Simulation summary

DFT-r2SCAN run on amorphous InGaZnO4 of low density (5.53 g/cm³), Zn atom (bonded to 4 O; 3.40 Å from the defect) at interstitial H (charge -1; as a hydroxyl; nearest metals Zn at 2.4 Å, In at 2.5 Å, In at 2.5 Å, In at 2.6 Å and Ga at 2.9 Å) (remark: not checked against measurements; a learned potential made the glass; it may ionize in a larger cell; metals trap two of the electrons, and in HSE06 such forms are almost never as stable as charge +1; without the cell's charged background, about 0.2 eV higher per unit of positive charge; with the core hole its sign may differ) finished: Zn 1s BE shift (initial state only) vs. mean Zn BE of the defect-free film = -0.07 eV, Zn 1s BE shift (initial state only, same atom, defective minus pristine) = -0.05 eV